We ran DFT-r2SCAN on the (100) surface of BaIrRhB2 (space group I-4m2) (3.9 Å film) and found that its work function φ is 4.3 eV. When a film with its surfaces parallel to the (100) planes of AlAu6Pd2 (thickness: approx. 14 Å, indexing: ordered cell, substitution: Pt for outermost Au) is calculated with HISS+SOC, the work function φ is 5.2 eV.